Simulation summary

When a surface Al atom (bonded to 4 O, and to C of the adsorbate; 1.5 Å below the adsorbate-free surface's top heavy atom) beside reacted AlMe3 (split into C2H6Al (on O) and CH3 (on Al)) on amorphous Al2O3 with 7.2 OH per nm² (coverage 0.90 per nm²) is calculated with r2SCAN on r2SCAN+rVV10 geometries (remark: one small patch, and a learned potential made the glass; the surface is metastable, as it has a lower form; other products may be lower), the Bader charge on Al in the ground state is 2.46 e and the Bader charge on core-ionised Al, counting the hole's positive charge is 2.74 e.
We ran DD-r2SCAN on a Ti_{i} center in β-Si3N4 (P63/m) (overall spin moment 3 μB when the defect charge is +1, 2 μB when it is 0) (remark: one charge is never the lowest (negative U)) and found that its charge-state transition level (+1/0) referenced to the VBM is 5.87 eV and its charge-state transition level (+1/0) under the CBM is 1.08 eV.
When the F-43m SiGe host with boron incorporated at 1.56% of the germanium lattice positions (3.7×10²⁰ cm⁻³) (neutral dopants arranged periodically in an ordered alloy, fixed undoped r2SCAN cell, without spin-orbit interaction) is calculated with LAK on r2SCAN geometries (remark: not checked against measurements), the energy of the L valley above the CBM (undoped) is 0.451 eV and the change with doping in the height of the L valley above the conduction band edge is -0.013 eV.
When an As_{i} center in MgAl2O4 spinel (Fd-3m) is calculated with r2SCAN with HSE06 band edges (remark: a lower state may be missing; a charge may not be stable; the host's gap may be too narrow), the charge-state transition level (+2/+1) referenced to the VBM is 3.95 eV, the charge-state transition level (+2/+1) under the CBM is 3.23 eV, the charge-state transition level (+1/0) referenced to the VBM is 4.04 eV and the charge-state transition level (+1/0) under the CBM is 3.15 eV.
When a Ga atom (neighbours O at 1.84, 1.86, 1.91 and 1.94 Å; nearest metal Ga at 2.81 Å; 4.01 Å from the defect) at an O vacancy holding two H (charge +1; as H2; the missing O was bonded to 1 Ga and 2 Zn; nearest metals Ga at 1.8 Å, Zn at 2.6 Å, Zn at 2.8 Å, In at 3.1 Å and Ga at 3.7 Å) in amorphous InGaZnO4 of low density (4.75 g/cm³) is calculated with LAK on r2SCAN geometries (remark: a learned potential made the glass; the structure isn't a minimum in HSE06; this form is never the stable one in HSE06), the s-orbital spin population in the atom's PAW sphere is 0.001 electrons, the p-orbital spin population in the atom's PAW sphere is -0.001 electrons and the d contribution to the atomic spin moment inside the PAW sphere is 0.002 electrons.
We ran transition-state theory on HSE06-D3(BJ)//r2SCAN+rVV10 on the reaction Ru(tmm)(CO)3 → Ru(tmm)(CO)2* + CO (Ru(tmm)(CO)3 = tricarbonyl(trimethylenemethane)ruthenium) at a full inhibitor layer of butylphosphonic acid (bound by BuPO3H2 + OH* → PC4H10O3* + H2O; 5.6 per nm²), less one molecule per cell, on Cu2O(100) with bridging OH at an areal density of 5.6/nm², standing in for copper's native oxide (in-plane cell area 1.43 nm², pressure of the gas 10 Pa) (remark: not checked against measurements; a structure isn't fully relaxed; a surface atom is drawn up, over an unknown barrier; from a constrained structure, not a true saddle; the final products' energy is unknown; the reference layer relaxed to a lower form; with estimated vibrations) and found that its lg(r_net / s⁻¹) per site, competing pathways excluded, T = 150 °C is -45.3, its lg(r_net / s⁻¹) per site, competing pathways excluded, T = 250 °C is -36.9 and its lg(r_net / s⁻¹) per site, competing pathways excluded, T = 350 °C is -31.1.
When Cu substituting for Al at the (211) twin boundary in θ-CuAl2 (solute coverage 1.36 atoms/nm²) is calculated with PBEsol + Landauer transport (remark: the same calculation in r2SCAN missed its lab check on pure metals' clean boundaries; may include another fault beside the boundary; may not be converged), the solute-induced increase in specific grain boundary resistance is 0.084 fΩ m², the specific resistance (resistance × area) is 0.951 fΩ m², the mean electron reflectance is 48.4 % and the conductance per area from the Landauer formula is 0.5089 ×10¹⁵ S/m².
When a Ga atom (bonded to 4 O; 3.98 Å from the defect) at an O vacancy (charge 0; the missing O was bonded to 3 Ga; nearest metals Ga at 1.5 Å, Ga at 1.7 Å, Ga at 2.2 Å, Ga at 3.3 Å and Ga at 3.5 Å) in amorphous Ga2O3 is calculated with HSE06 on r2SCAN geometries (remark: such values missed their lab check; a learned potential made the glass), the ⁷¹Ga quadrupolar coupling constant C_Q is 24.2 MHz.